Simulation summary

- CoFePdRh in Pmmm: DFT-PBE net magnetic moment μ 1.4 Bohr magnetons per atom
- INZn2, nanosheet: LAK (remark: doubtful) ionization potential (IP) 4.7 eV
- cubic I3KSn, at 4 GPa: DFT (LDA) (remark: doubtful: the k-mesh, or the interpolation on it, may be too coarse) lowest q = 0 optical phonon frequency ν_opt (minus sign if imaginary) -43.20 1/cm
- CuPt-ordered InP0.5As0.5: DFT (r2SCAN) (remark: doubtful: it includes the strain energy of another functional's geometry) enthalpy of formation -0.4 eV/atom